Computed values

Q: What does r²SCAN+rVV10 give for the etch step CH2F2(g) → CH2F (on 1 N) + F (on 1 Si), with the surface's N-Si parted (CH2F2 breaking its C-F bond) on pristine (10-10) facet of β-phase Si3N4 (1.32 nm² surface cell) (remark: so low a frequency is only rough)?
A: The transition-state imaginary frequency ν‡ (lower limit) is 65 cm⁻¹.